Simulation summary

DFT-r2SCAN gives CaCu5-type ThIr5 an average partial charge on thorium by Bader partitioning of 2.07 e and an average partial charge on iridium by Bader partitioning of -0.41 e. DFT-r2SCAN predicts that V4FeRu5 [P4/mmm] has an average partial charge on vanadium by Bader partitioning of 1.13 e, an average partial charge on iron by Bader partitioning of 0.49 e and an average partial charge on ruthenium by Bader partitioning of -1.01 e.